| compound | symmetry | system | method | result |
|---|---|---|---|---|
| TiMoSe3Te | P3m1 | same cell size and shape as WMoSe3Te | PBEsol | density of electronic states g(E) within roughly 0.2 eV on either side of the Fermi level 0.335 states/eV per atom |
| ThP2 | P4/nmm | - | r²SCAN | crystallographic density Dx 7.370 g/cm³; average nearest-neighbour interatomic distance 2.868 angstrom; lattice parameter a 3.975 angstrom; cell length c 8.385 angstrom; average distance from the P site to the atoms in its nearest-neighbour shell 2.934 angstrom |
| SrAl2ZrO6 | I-42m | at p = 5 GPa | PBEsol | harmonic average of the effective mass of holes over crystal directions 0.965 m_e |
| PbCdF4 | P4/mmm | - | PBE | mean atomic volume 16 A^3/atom |